Simulation summary

LDA on r²SCAN+rVV10 geometries gives a T-phase (P42/nmc) HfO2 (110) film with 4 layers of metal ions and vacuum on both sides (indices based on a 3.6 × 3.6 × 5.2 Å unit cell, bare surfaces, symmetry preserved) (remark: not checked against measurements) an energy of the uncleaved crystal above the bulk monoclinic phase (space group P21/c) of 114.6 meV per cation.
LDA on r²SCAN+rVV10 geometries gives a free-standing (001) film of 6 cation layers cut from non-polar orthorhombic (Pbcn) ZrO2 (indexed on a 5.0 × 5.6 × 5.2 Å cell, with 2 H2O taken up on each face per 28 Å² cell) (remark: not checked against measurements) an energy of the uncleaved crystal above the bulk monoclinic phase (space group P21/c) of 198.1 meV per cation.
HSE06 on r²SCAN+rVV10 geometries predicts that a T-phase (P42/nmc) Hf0.5Zr0.5O2 (110) film with 6 layers of metal ions and vacuum on both sides (orientation given in the axes of a 3.6 × 3.6 × 5.2 Å cell, Hf planes alternating with Zr planes, 2 HF per surface, in-plane cell area 26 Å²) (remark: not checked against measurements) has an energy of the uncleaved crystal above the bulk monoclinic phase (space group P21/c) of 124.8 meV per cation.